Within r2SCAN+SOC, KCaH3 [Pnma] is found to have an Eg (r2SCAN+SOC) of 3.82 eV.

ThI2Cl2 [C2/m] was studied in r2SCAN+SOC, where its Eg (r2SCAN+SOC) equals 2.77 eV.

C13H18ClNO2 [P-1] was studied in r2SCAN+SOC, where its Eg (r2SCAN+SOC) equals 3.09 eV.

Within r2SCAN+SOC, Tl2CeS3 [C2/m] is found to have an Eg (r2SCAN+SOC) of 0.46 eV.

Within r2SCAN+SOC, Rb2SCl4 [I4/mmm] is found to have an Eg (r2SCAN+SOC) of 2.52 eV.

C5H6N2OS [P21/c] was studied in r2SCAN+SOC, where its Eg (r2SCAN+SOC) equals 2.97 eV.

Within r2SCAN+SOC, K3Hg2CdF9 [P-3m1] is found to have an Eg (r2SCAN+SOC) of 1.74 eV.

Within r2SCAN+SOC, C12H10N6 [P-1] is found to have an Eg (r2SCAN+SOC) of 1.96 eV.